Calculated properties

Ta₉VO₂₅ (tantalum vanadium oxide) (No. 82), Hᵢ center, growth conditions giving the lowest defect formation energy by r2SCAN with HSE06 band edges (remark: further charges may be stable) -> formation energy at the VBM for charge state +1 -2.46 eV
C6H4Cl2CuN2S (P21/m), (010) surface, ending in H over C, from the bulk band edges by DFT-HSE06 -> EA 3.41 eV
Ba2HfTiO6 (P4mm), Nb on Hf's site by r2SCAN with HSE06 band edges -> unpaired-electron count n_unp at a net charge of +1 0.00, unpaired-electron count n_unp at a net charge of 0 1, unpaired-electron count n_unp at a net charge of -1 2
barium ethanedioate (No. 2), (-112) surface, 2 O (out of BaO₂) termination above Ba (out of BaO₂) and O, from the bulk band edges by DFT-HSE06 -> VBM depth below vacuum 7.74 eV